At the PBEsol level, monoclinic ZrHfSi2O8 (Pm) (remark: doubtful) shows a hole conductivity effective mass (directional harmonic mean) of 3.927 m₀.
At the mBJ level, tetragonal Hf2LaNaO6 (I-42m) shows a hole conductivity effective mass (directional harmonic mean) of 1.583 m₀.
According to PBEsol, tetragonal AlScLa2O6 (P4/mmm) (remark: doubtful) has a hole conductivity effective mass (directional harmonic mean) of 1.132 m₀.
At the r²SCAN+rVV10 level, monoclinic GaInSc2S6 (Cm) ((001) plane strained biaxially by -1%) shows a hole conductivity effective mass (directional harmonic mean) of 0.691 m₀.
At the PBE level, monoclinic AlGaO3 (Cm) ((001) plane strained biaxially by +0.8%) shows a hole conductivity effective mass (directional harmonic mean) of 4.517 m₀, a strain energy per atom of 1.259 meV per atom and a mean biaxial stress (tension positive) of 2.756 GPa.
At the PBEsol level, rhombohedral KNbO3 (R3m) (remark: doubtful) shows a hole conductivity effective mass (directional harmonic mean) of 1.671 m₀.
At the PBEsol level, trigonal Ga3P2As (P3m1) ([1-100], [0001] shear strain component = +5.4%) shows a hole conductivity effective mass (directional harmonic mean) of 0.168 m₀, a strain energy per atom of 8.683 meV per atom and a shear stress of 2.491 GPa.
According to r²SCAN+rVV10, Sn2BiTaO6 (R-3) has a hole conductivity effective mass (directional harmonic mean) of 0.574 m₀.